First-principles data

| crystal | method | work of separation [J/m²] | shortest distance across [Å] | interface dipole [eV] |
|---|---|---|---|---|
| trigonal MgBr2(0001) on a trigonal La2O3(0001) substrate, fit 2 | r2SCAN+rVV10 | 0.236 | 3.24 | -0.301 |